Calculated properties

We ran LDA on CdHfO3 (space group R-3) and found that its formation energy from the elements is -2.92 eV atom⁻¹.
We ran GW (G0W0@HSE06) on C16H2Br2F10N4 (space group P-1) and found that its calculated smallest valence-to-conduction band gap at the same k-point is 4.916 eV.
When Hf2TiS4Se2 (space group P-3m1) is calculated with rev-vdW-DF2, the cell volume per atom is 21.9 A^3/atom.
Experimentally, Ne (solid, Fm-3m) has an electron mass of 0.5 m_e (from Wannier series of Xe impurity, impurity exciton spectra). When Ne (space group Im-3m) is calculated with HSE06+D3, the conduction-band effective mass is 0.77 m₀.